pristine surface of amorphous InGaZnO4, surface In atom (bonded to 4 O, and to N of the adsorbate; 1.1 Å below the adsorbate-free surface's top heavy atom) beside intact adsorbed Sn(NMe2)4, θ = 0.86 nm⁻²; r2SCAN ΔSCF on r2SCAN+rVV10 geometries (remark: its lab check passed, but had no case like this; one small patch, and a learned potential made the glass; its calibration, in a metal, may not carry over); In 3d5/2 binding energy (referenced to the vacuum level of the adsorbate-free surface, calibrated to one measured line) 450.15 eV